Zn2GeO4 in #122 (on the lattice of Zn2SiO4) was studied in hybrid DFT (HSE06), where its computed band gap equals 4.14 eV. Experimentally, unstrained Zn2GeO4 (R-3) has a band gap of 4.68 eV.

WRu3Co2 in #187 was studied in AM05, where its formation energy equals 0.17 eV/atom.

CuAuSn in #139 was studied in hybrid DFT (HSE06), where its volume equals 18.3 Å³/atom.

Sr2AlNbO6 in #87 (+2.4% uniaxial strain along [110], other dimensions held) was studied in DSH+SOC, where its computed band gap equals 5.68 eV.

Within PET-OMat-S (machine-learned potential), ScBiSe in P4/nmm is found to have a highest zone-centre vibration of the computed cell of 221.4 cm⁻¹.

Within DFT-PBEsol, Nb2Mo2V3CrC4 in #107 is found to have a computed band gap of 0.00 eV.

Within GAM, TiSi3C4 in #156 is found to have a hole mass (harmonic mean over directions) of 0.736 m_e, a shear modulus (Hill average) of 118.1 GPa, a Young's modulus (Hill average) of 294.4 GPa, an elastic constant C11 of 420.2 GPa and an elastic constant C12 of 92.00 GPa.

LaYTl2Te3S in #6 was studied in DFT-PBEsol (remark: doubtful), where its static dielectric constant equals 20.9.